Simulation summary

HSE06 on r2SCAN+rVV10 geometries predicts that Ce-doped wurtzite ZnO with Ce on 2.08% of cation sites and charge-compensating vacancies on 2.08% of cation sites (zero stress, one Zn$_{46}$CeO$_{48}$ special quasirandom structure (SQS)) (remark: this method missed its lab check) has a calculated E$_{gap}$ (counting any defect levels) of 2.56 eV.
optB88-vdW//rev-vdW-DF2 predicts that AlH(CH$_{3}$)$_{2}$* → AlH(CH$_{3}$)* + CH$_{3}$* over IrAl(110) terminated by Al and Ir, CH$_{3}$ precoverage 7.8 nm⁻² (simulation cell of 1.02 nm² in the surface plane) (remark: the same calculation in rev-vdW-DF2 missed its lab check on clean surfaces' barriers; an adsorbed state may be short-lived; the saddle has no imaginary mode on a rigid slab; the surface itself rearranges; the layer rearranges into a higher form than its reference, and a lower one may exist) has a forward activation barrier from the adsorbed reactant of 1.66 eV.
r2SCAN+rVV10//rev-vdW-DF2 predicts that RuCl₃* on CsCl-structured RuSi(110), Ru/Si-terminated, precovered with 14.4 Si nm⁻² (0.97 nm² of surface per periodic cell) (remark: the same calculation in rev-vdW-DF2 missed its lab check on clean surfaces; the surface itself rearranges; the layer rearranges into a higher form than its reference, and a lower one may exist; an adsorbed state may be short-lived) has a binding energy to the surface (negative if bound) of -5.16 eV and a coverage-induced change in adsorption energy from the clean surface (positive if weaker) of -0.93 eV.
PBEsol ΔSCF on r2SCAN+rVV10 geometries gives a Cl atom (in Cl3H2NW; bonded to W; one of 3 alike) of the adsorbed product of the step O-WCl4* + NH3 → O-WCl3(NH2)* + HCl (earlier: WCl5 binds at O-H and loses Cl as HCl) on α-cristobalite SiO2(101) with 4.9 single silanols per nm² (coverage 0.61 per nm²) (remark: not checked against measurements; the product may have lower forms) a Cl 2p3/2 core-level shift (CLS) from the line of Cl bound to H in gas-phase HCl of -3.02 eV.
DFT (r2SCAN) predicts that the (V$_\text{O}$ + Ga$_\text{Hf}$) complex in ordered Hf$_{0.5}$Zr$_{0.5}$O$_{2}$ in Pc, #7 (O site, 2 Hf + 1 Zr neighbours at a mean 2.11 Å, net moment 1 μB at charge +2 and 0 μB at charge +1) (remark: one charge would lose its carrier to a band; the host also self-traps holes; from an extrapolated curve; such barriers missed their lab check, and real ones can be far lower) has a classical thermal barrier for hole capture from the 1D configuration-coordinate model, starting charge state +1 of 0.34 eV and a Marcus barrier for hole capture in charge state +1 of 0.35 eV.
hybrid DFT (HSE06) predicts that Ca on Hf's site next to Ta on Hf's site in monoclinic HfO2 in P21/c (charge -2, spin 1/2, about C1 symmetry, nucleus: Hf with 7 O at 2.04 to 2.24 Å, 3.58 Å from the atom with the most spin) has a spin-up minus spin-down electron count in the atom's Voronoi cell of 0.002 electrons and a N$_{d}$↑ − N$_{d}$↓ in the atom's PAW sphere of 0.002 electrons.
LC-ωPBE-D3(BJ)/SMD//B3LYP-D4 predicts that splitting of Si(CH$_{3}$)(OH)$_{2}$–OSiH$_{3}$ (a cluster mimicking low-k organosilica) at the Si–O bond by HF$_{2}$⁻ under aqueous conditions (1 additional explicit water molecule(s), etchant 1 mol/L, associative pathway) (remark: this method missed its lab check; the change with temperature is unreliable; with so few waters the barrier may be far off) has a log10 of the reaction rate per bond in 1/s from the Eyring equation at 80 °C with 1 M etchant of 2.2.
r2SCAN+rVV10 predicts that the reaction HfH2* + F* + H2(g) → HfH3* + HF(g) at a top Hf atom (originally bonded to 6 F) on non-crystalline HfOF$_{2}$ (lateral cell area of 1.39 nm²) (remark: not checked against measurements; one site of one small amorphous model) has a reaction energy of the ligand uptake step of 1.45 eV.
transition-state theory on HSE06-D3(BJ)//r2SCAN+rVV10 with a ωB97M-V cluster correction predicts that the reaction N-H* + Zr(OMe)4 → N-Zr(OMe)3* + MeOH (first ligand exchange) on β-Si$_{3}$N$_{4}$(0001) with respective NH$_{2}$ and NH surface densities of 6.0 and 6.0 nm⁻² (periodic cell with a 1.50 nm² cross section) (remark: r2SCAN+rVV10 missed its lab check on barriers; the products lie above the transition state) has a log10 surface reaction rate constant (s⁻¹, from the adsorbed state, 100 °C) of 2.0, a log10 surface reaction rate constant (s⁻¹, from the adsorbed state, 200 °C) of 4.1, a log10 surface reaction rate constant (s⁻¹, from the adsorbed state, 300 °C) of 5.5 and a log10 surface reaction rate constant (s⁻¹, from the adsorbed state, 400 °C) of 6.5.
TASK on r2SCAN geometries gives GaP (space group F-43m) doped with O to 1.5×10²¹ cm⁻³ (6.25% substitution of P) (periodic dopants in charge state q = 0, undoped lattice parameters from r2SCAN, w/o SOC) (remark: not checked against measurements) a calculated ⟨E⟩ − E$_{v}$ of the majority-spin impurity band in the bandgap of 1.60 eV, a calculated minimum energy E$_{min}$ of the impurity-derived majority-spin gap states (vs. VBM) of 1.05 eV, a calculated majority-spin in-gap impurity band maximum above the valence band edge of 1.77 eV, a fractional occupancy f of the majority-spin impurity band within the gap of 91 %, a degree of localisation on O of the majority-spin impurity band in the gap of 9 % and a fraction of the majority-spin in-gap impurity band localized on the nearest neighbors of O of 39 %.
DFT (r2SCAN) gives an added C atom (bonded to 4 W at 1.92 to 2.17 Å; in the electrode's outer plane that the polarization points towards) at C on O's site (in the electrode's outer plane that the polarization points towards) in a stack of orthorhombic Hf$_{0.5}$Zr$_{0.5}$O$_{2}$ film between (001)-oriented tungsten electrodes, with 6.0 extra oxygen atoms per square nanometer (remark: one small model of the interface; the stack has a lower, rebuilt form; atoms move off their sites) a ground-state Bader charge of C of -1.45 e.
DFT (r2SCAN) gives an O atom (bonded to 1 Ga and 2 Zn; to 1 Ga and 3 Zn without the defect; 1.60 Å from the defect) at an O vacancy (charge +2; the missing O was bonded to 2 In and 2 Zn; nearest metals Zn at 2.2 Å, Zn at 2.2 Å, Ga at 2.7 Å, In at 2.8 Å and In at 2.9 Å) in amorphous oxide with a metal composition of In:Ga:Zn = 1:1:4 (remark: such values missed their lab check; a learned potential made the glass) a ¹⁷O quadrupolar coupling constant C_Q of 4.84 MHz and a η$_{Q}$ of 0.23.
LAK on r2SCAN geometries gives an H atom (of a hydroxyl; nearest O at 0.973 and 2.26 Å; its O has In at 2.18 Å (which has 5 O), In at 2.30 Å (6 O), In at 2.31 Å (5 O); H at 2.28 Å) at an O vacancy holding two H (charge +2; as one H on metal and a hydroxyl; the missing O was bonded to 1 In, 2 Ga and 1 Zn; nearest metals Ga at 1.7 Å, Zn at 2.0 Å, In at 2.2 Å, Ga at 2.9 Å and In at 3.8 Å) in amorphous In-Ga-Zn oxide (In:Ga:Zn = 2:1:1) (remark: such values missed their lab check, which had only other elements; a learned potential made the glass) a C_Q (e²qQ/h) of ²H of 0.275 MHz and a η$_{Q}$ of 0.03.
DFT (r2SCAN) gives an O atom (bonded to 2 In and 1 Ga; 3.31 Å from the defect) at two interstitial H from a split H2 (charge 0; as one H on metal and a hydroxyl; the metals nearest to either H are Zn at 1.7 Å, In at 2.1 Å, Zn at 2.5 Å, Zn at 2.5 Å and In at 2.7 Å) in a-InGaZnO$_{4}$ (cooling rate 270 K/ps) (remark: such values missed their lab check; a learned potential made the glass) a ¹⁷O quadrupolar coupling constant C_Q of 4.94 MHz and a η$_{Q}$ of 0.89.
DFT (r2SCAN) gives an In atom (bonded to 6 O; 3.97 Å from the defect) at an O vacancy holding one H (charge +1; as H on metal; the missing O was bonded to 2 In and 2 Zn; nearest metals In at 1.8 Å, In at 2.1 Å, Zn at 2.4 Å, Zn at 2.7 Å and Zn at 2.9 Å) in amorphous In-Ga-Zn oxide (In:Ga:Zn = 5:1:6) (remark: not checked against measurements; a learned potential made the glass; includes a lasting rearrangement of the glass; without the cell's charged background, about 0.2 eV higher per unit of positive charge; with the core hole its sign may differ) an initial-state In 1s core-level binding energy shift relative to the In average in the defect-free film of -0.19 eV and a ΔE$_{B}$(In 1s, initial state) with respect to the same site in the defect-free cell of 0.22 eV.
RPBE//rev-vdW-DF2 gives the reaction TiCpCl3* → TiCl3* + (Cp)* on Si-terminated C54-TiSi2(111) precovered with 13.9 H per nm² (simulation cell of 1.36 nm² in the surface plane) (remark: the surface itself rearranges; may include a further rebuilding of the surface; the path may rise further; a lower path may have been missed; only an estimate, as no saddle converged; the reactant is unbound in this method, so this means little) a forward activation barrier from the adsorbed reactant of 2.24 eV.
rev-vdW-DF2//r2SCAN+rVV10 predicts that the etch step *Al + *OH + HI(g) → *Al-I + H2O(g) (HI turning OH into H2O) on hydroxylated α-Al$_{2}$O$_{3}$(0001) with 5.1 terminal and 5.1 bridging OH per nm² (periodic slab with a lateral area of 1.37 nm²) (remark: not checked against measurements) has a ΣE(isolated products) − ΣE(isolated reactants) of -0.24 eV, a ΔE (separated reactants → adsorbed products) of -1.00 eV and a desorption energy of the gas-phase product of 0.76 eV.
HSE06 ΔSCF on r2SCAN+rVV10 geometries predicts that an O atom (bonded to C, and to Zr of the surface) of intact adsorbed tBuCOOH on ZrO$_{2}$($\bar{1}$11) (monoclinic, hydroxylated, bridging OH at 4.5 nm⁻²) (surface coverage 0.75 nm⁻²) (remark: not checked against measurements; at best metastable, as a reacted form is lower) has a core-level O 1s binding-energy shift (relative to O bonded to C in gaseous tBuCOOH) of -0.70 eV.
LAK on r2SCAN geometries gives an O atom (bonded to 3 Ga; 2.84 Å from the defect) at an O vacancy holding one H (charge -1; as H on metal; the missing O was bonded to 3 Ga; nearest metals Ga at 1.6 Å, Ga at 1.9 Å, Ga at 2.1 Å, Ga at 3.2 Å and Ga at 3.4 Å) in amorphous Ga$_{2}$O$_{3}$ (a-Ga$_{2}$O$_{3}$) (remark: such values missed their lab check; a learned potential made the glass; metals trap two of the electrons) a ¹⁷O quadrupolar coupling constant C_Q of 5.41 MHz.
transition-state theory on PBEsol gives an isolated Ni adatom on Ti(0001) under 1.5% biaxial tensile strain (remark: not checked against measurements; the adatom is metastable, as it's lower once it enters or rearranges the surface; the prefactor is assumed, and may be tenfold off) a surface-diffusion hop rate per path, lowest-barrier direction, 25 °C of 4.6e+09 s⁻¹, a surface-diffusion hop rate per path, lowest-barrier direction, 100 °C of 2.5e+10 s⁻¹, a surface-diffusion hop rate per path, lowest-barrier direction, 250 °C of 1.8e+11 s⁻¹ and a surface-diffusion hop rate per path, lowest-barrier direction, 400 °C of 5.8e+11 s⁻¹.
r2SCAN+rVV10 gives initially bare rutile GeO2(110), after replacing 1.9 O per nm² by 2 Br each (1.07 nm² cell) (remark: sensitive to the slab's thickness) a vacuum level shift relative to the unmodified surface, referenced to the electrostatic potential deep in the slab of -0.17 eV.
DFT (r2SCAN) gives P on Ge's site next to a vacancy of Si in zinc-blende SiGe in F-43m (an ordered alloy, charge +1, C3v symmetry, local vibrational mode: the only one, 2-fold degenerate) a fractional contribution of the defect's phosphorus atom to the kinetic energy of the mode of 0.41, a largest single-atom fractional contribution to the mode kinetic energy among the 3 Si neighbors 2.30 Å away from the P of the defect of 0.17, a 2nd highest kinetic energy distribution (KED) fraction among the 3 silicon atoms 2.30 Å from the defect's phosphorus of 0.17 and a kinetic energy fraction of the mode localised on the 3rd largest contributor of the 3 Si neighbours at 2.30 Å from the defect P of 0.17.
LAK with a full core hole on r2SCAN geometries predicts that an O atom (neighbours Ga at 1.77 Å (which has 4 O), Ga at 1.78 Å (4 O); 2.84 Å from the defect) at an O vacancy (charge +2; the missing O was bonded to 3 Ga; nearest metals Ga at 2.2 Å, Ga at 2.4 Å, Ga at 2.5 Å, Ga at 2.5 Å and Ga at 2.8 Å) in amorphous Ga-Zn oxide (Ga:Zn = 5:1) (remark: such values missed their lab check; a learned potential made the glass; includes a lasting rearrangement of the glass) has an O K-edge onset energy relative to that of the same atom in the defect-free cell of -1.40 eV and a centre-of-gravity shift of the O K-edge absorption spectrum with respect to the same atom in the defect-free cell of 0.00 eV.
RPBE//r2SCAN+rVV10 predicts that the reaction N2H4(g) + CH3* → N2H3* + CH4(g) (exchange with a surface group; the molecule's H atom bonds to the surface group's C atom, and the rest of the molecule stays on the surface) at a surface In atom on InN(0001) surface with spectator H adatoms away from the reaction site (three-quarters of the surface atoms H-terminated, an adjacent In among them, A = 1.30 nm² per cell) (remark: not checked against measurements; its electronic state is in doubt) has an energy change on going from the separated reactants to the separated products of -0.21 eV and a desorption energy of the gaseous product of -0.18 eV.